First-principles data

## a-InGaZnO4, O atom (bonded to 1 In, 1 Ga and 1 Zn at 1.82 to 2.11 Å), defect-free, quenched sample 7
LAK on r2SCAN geometries results
remark: such values missed their lab check; a learned potential made the glass
¹⁷O NMR quadrupolar coupling parameter C_Q: 3.17 MHz

## amorphous In-Ga-Zn oxide (In:Ga:Zn = 1:3:2), O atom (bonded to 1 In, 1 Ga and 1 Zn; 3.58 Å from the defect) at an O vacancy holding one H (charge -1; as H on metal; the missing O was bonded to 2 In, 1 Ga and 1 Zn; nearest metals Ga at 1.8 Å, In at 1.9 Å, Zn at 2.6 Å, In at 3.0 Å and Ga at 3.6 Å)
r2SCAN results
remark: such values missed their lab check; a learned potential made the glass; it may ionize in a larger cell; metals trap two of the electrons, and in HSE06 such forms are almost never as stable as charge +1
¹⁷O NMR quadrupolar coupling parameter C_Q: 5.27 MHz
asymmetry parameter η of the electric field gradient tensor: 0.46

## amorphous In-Ga-Zn-O (In:Ga:Zn = 10:1:1), O atom (bonded to 3 In at 2.05 to 2.09 Å), defect-free, quenched sample 2
HSE06 on r2SCAN geometries results
remark: such values missed their lab check; a learned potential made the glass
¹⁷O NMR quadrupolar coupling parameter C_Q: 5.29 MHz

## a-In2O3, O atom (bonded to 4 In; 3.49 Å from the defect) (the higher in coupling of 2 such) at interstitial H (charge +1; as a hydroxyl; nearest metals In at 2.4 Å, In at 2.4 Å, In at 2.8 Å, In at 2.9 Å and In at 3.3 Å)
r2SCAN results
remark: such values missed their lab check; a learned potential made the glass
¹⁷O NMR quadrupolar coupling parameter C_Q: -2.31 MHz
asymmetry parameter η of the electric field gradient tensor: 0.49

## amorphous In-Ga-Zn oxide (In:Ga:Zn = 4:2:3), O atom (bonded to 2 In, 1 Ga and 1 Zn; 3.00 Å from the defect) at interstitial H (charge +1; as a hydroxyl; nearest metals Zn at 2.4 Å, In at 2.4 Å, In at 2.7 Å, In at 2.8 Å and In at 3.0 Å)
LAK on r2SCAN geometries results
remark: such values missed their lab check; a learned potential made the glass
¹⁷O NMR quadrupolar coupling parameter C_Q: -2.95 MHz

## amorphous In-Ga-Zn oxide (In:Ga:Zn = 1:3:6), O atom (bonded to 1 In, 1 Ga and 2 Zn; 3.30 Å from the defect) at an O vacancy holding one H (charge -1; as H on metal; the missing O was bonded to 1 Ga and 3 Zn; nearest metals Ga at 1.7 Å, Zn at 2.0 Å, Zn at 2.7 Å, Zn at 3.1 Å and Zn at 3.2 Å)
r2SCAN results
remark: such values missed their lab check; a learned potential made the glass; it may ionize in a larger cell; metals trap two of the electrons, and in HSE06 such forms are almost never as stable as charge +1
¹⁷O NMR quadrupolar coupling parameter C_Q: -3.08 MHz
asymmetry parameter η of the electric field gradient tensor: 0.42

## amorphous In-Ga-Zn oxide (In:Ga:Zn = 3:2:1), O atom (bonded to 3 In; 2.83 Å from the defect) at an O vacancy holding one H (charge +1; as H on metal; the missing O was bonded to 3 In and 1 Ga; nearest metals Ga at 2.1 Å, In at 2.2 Å, In at 2.3 Å, In at 2.6 Å and Zn at 3.6 Å)
LAK on r2SCAN geometries results
remark: such values missed their lab check; a learned potential made the glass
¹⁷O NMR quadrupolar coupling parameter C_Q: 3.98 MHz

## amorphous In-Ga-Zn-O (In:Ga:Zn = 3:1:2), O atom (neighbours Ga at 1.90 Å (which has 4 O), Zn at 1.96 Å (3 O), Zn at 2.08 Å (4 O), In at 2.26 Å (5 O); 2.98 Å from the defect) at an O vacancy (charge +2; the missing O was bonded to 1 In and 2 Zn; nearest metals Zn at 2.2 Å, In at 2.6 Å, Zn at 2.9 Å, Zn at 3.2 Å and In at 3.2 Å)
HSE06 on r2SCAN geometries results
remark: such values missed their lab check; a learned potential made the glass
¹⁷O NMR quadrupolar coupling parameter C_Q: 2.58 MHz
asymmetry parameter η of the electric field gradient tensor: 0.62

## amorphous In-Ga-Zn-O (In:Ga:Zn = 1:2:1), O atom (bonded to 1 Ga and 2 Zn; 3.62 Å from the defect) at an O vacancy (charge +2; the missing O was bonded to 1 In, 2 Ga and 1 Zn; nearest metals Ga at 2.4 Å, Zn at 2.5 Å, In at 2.5 Å, Ga at 2.8 Å and Ga at 3.6 Å)
r2SCAN results
remark: such values missed their lab check; a learned potential made the glass
¹⁷O NMR quadrupolar coupling parameter C_Q: 5.73 MHz
asymmetry parameter η of the electric field gradient tensor: 0.27

## amorphous In-Ga-Zn oxide (In:Ga:Zn = 2:2:1), O atom (bonded to 2 In and 1 Zn at 1.93 to 2.06 Å), defect-free, quenched sample 6
LAK on r2SCAN geometries results
remark: such values missed their lab check; a learned potential made the glass; the sign means little, as η is near 1
¹⁷O NMR quadrupolar coupling parameter C_Q: -4.00 MHz

## amorphous In-Ga-Zn oxide (In:Ga:Zn = 5:1:3), O atom (bonded to 2 In, 1 Ga and 1 Zn; 3.29 Å from the defect) at an O vacancy (charge 0; the missing O was bonded to 2 In, 1 Ga and 1 Zn; nearest metals Ga at 1.7 Å, Zn at 1.7 Å, In at 2.5 Å, In at 3.0 Å and Ga at 3.5 Å)
LAK on r2SCAN geometries results
remark: such values missed their lab check; a learned potential made the glass
¹⁷O NMR quadrupolar coupling parameter C_Q: -2.90 MHz

## a-In-Ga-O (cation ratio In:Ga = 1:1), O atom (bonded to 1 In and 2 Ga; 3.60 Å from the defect) at an O vacancy (charge 0; the missing O was bonded to 2 In and 1 Ga; nearest metals Ga at 1.5 Å, In at 1.7 Å, In at 2.7 Å, Ga at 3.1 Å and Ga at 3.2 Å)
r2SCAN results
remark: such values missed their lab check; a learned potential made the glass
¹⁷O NMR quadrupolar coupling parameter C_Q: 4.73 MHz
asymmetry parameter η of the electric field gradient tensor: 0.12

## amorphous In-Ga-Zn-O (In:Ga:Zn = 2:1:1), O atom (bonded to 4 In; 3.21 Å from the defect) at interstitial H (charge -1; as H on metal; nearest metals Ga at 1.5 Å, In at 2.3 Å, In at 2.9 Å, In at 3.1 Å and In at 3.3 Å)
LAK on r2SCAN geometries results
remark: such values missed their lab check; a learned potential made the glass; usually not the lowest form at this charge; includes a lasting rearrangement of the glass
¹⁷O NMR quadrupolar coupling parameter C_Q: 2.65 MHz

## amorphous In-Ga-Zn oxide (In:Ga:Zn = 2:1:2), O atom (bonded to 2 In, 1 Ga and 1 Zn; 3.97 Å from the defect) at interstitial H (charge -1; as H on metal; nearest metals Ga at 1.7 Å, Ga at 1.8 Å, In at 2.7 Å, Zn at 3.0 Å and Ga at 3.3 Å)
r2SCAN results
remark: such values missed their lab check; a learned potential made the glass; usually not the lowest form at this charge
¹⁷O NMR quadrupolar coupling parameter C_Q: -2.12 MHz
asymmetry parameter η of the electric field gradient tensor: 0.45

## a-In-Ga-O (cation ratio In:Ga = 3:1), O atom (bonded to 3 In at 2.03 to 2.21 Å), defect-free, quenched sample 3
r2SCAN with semicore states results
remark: such values missed their lab check; a learned potential made the glass
¹⁷O NMR quadrupolar coupling parameter C_Q: 4.36 MHz

## a-In-Zn-O (cation ratio In:Zn = 5:1), O atom (bonded to 4 In at 2.10 to 2.26 Å), defect-free, quenched sample 1
r2SCAN results
remark: such values missed their lab check; a learned potential made the glass
¹⁷O NMR quadrupolar coupling parameter C_Q: -2.60 MHz
asymmetry parameter η of the electric field gradient tensor: 0.55

## amorphous In-Zn oxide (In:Zn = 1:3), O atom (bonded to 2 In and 2 Zn; 2.53 Å from the defect) at an O vacancy holding one H (charge -1; as H on metal; the missing O was bonded to 3 In and 1 Zn; nearest metals In at 1.7 Å, Zn at 2.0 Å, Zn at 2.2 Å, Zn at 2.7 Å and Zn at 3.0 Å)
HSE06 on r2SCAN geometries results
remark: such values missed their lab check; a learned potential made the glass; it may ionize in a larger cell; metals trap two of the electrons, and in HSE06 such forms are almost never as stable as charge +1
¹⁷O NMR quadrupolar coupling parameter C_Q: -2.98 MHz

## amorphous In-Ga oxide (In:Ga = 1:2), O atom (bonded to 1 In and 3 Ga; 2.47 Å from the defect) at an O vacancy (charge 0; the missing O was bonded to 1 In and 3 Ga; nearest metals In at 1.8 Å, Ga at 1.9 Å, Ga at 2.3 Å, Ga at 2.3 Å and Ga at 3.2 Å)
LAK on r2SCAN geometries results
remark: such values missed their lab check; a learned potential made the glass
¹⁷O NMR quadrupolar coupling parameter C_Q: 2.66 MHz